{"compound": "FrNa2I2Br", "space_group": "#8", "method": "r2SCAN meta-GGA", "remark": "without LO-TO splitting", "highest Γ-point phonon frequency [1/cm]": 170}